Calculated properties

When a Zn-for-Sn substitution ($\mathrm{Zn_{Sn}}$) (site 4 of 4) in Pd$_3$Au$_4$AgSn$_8$ [P$\bar{3}$m1, No. 164] (on 1 of 24 sublattice sites) is calculated with r2SCAN+SOC, the density of states within about 0.4 eV of the Fermi level is 0.362 states/eV per atom.
We ran r²SCAN on Sc$_5$AuAl$_4$ [P4/mmm, No. 123] and found that its density of states within about 0.4 eV of the Fermi level is 0.626 states/eV per atom.
When BiSbAs$_2$ [Pm, No. 6] is calculated with mBEEF, the density of states within about 0.4 eV of the Fermi level is 0.142 states/eV per atom.
We ran HSE on Co$_3$NiSe$_7$S [Cm, No. 8] and found that its density of states within about 0.4 eV of the Fermi level is 0.322 states/eV per atom.
We ran r2SCAN-L on Au$_5$Ag [P4/mmm, No. 123] and found that its density of states within about 0.4 eV of the Fermi level is 0.289 states/eV per atom.
When Ni$_6$CoCu$_2$In$_6$ [R$\bar{3}$, No. 148] is calculated with r²SCAN, the density of states within about 0.4 eV of the Fermi level is 0.591 states/eV per atom, the spin polarisation near the Fermi level is -12.10 %, the largest spin moment on one atom is 2.040 μB and the energy of mixing from Ni2CuIn2 and Ni2CoIn2 in the P-3m1 structure is -0.903 meV/atom.
We ran r²SCAN on a neutral Ta-site vacancy ($\mathrm{V_{Ta}}$) in ordered Ta$_{0.5}$Nb$_{0.5}$WS$_4$ [P$\bar{6}$m2, No. 187] (48-atom supercell) and found that its density of states within about 0.4 eV of the Fermi level is 0.318 states/eV per atom.
We ran SG4 on a neutral Ge-site vacancy ($\mathrm{V_{Ge}}$) (next to 4 Cu and 4 Ta) in TaCuGe$_2$ [P4/nmm, No. 129] (32-atom supercell) and found that its density of states within about 0.4 eV of the Fermi level is 0.285 states/eV per atom.